Simulation summary

We ran DFT (LDA) on C4H10Se in P1, #1 ((010) biaxial strain, ε = +0.5%) (remark: doubtful) and found that its electron effective mass is 1.53 m₀.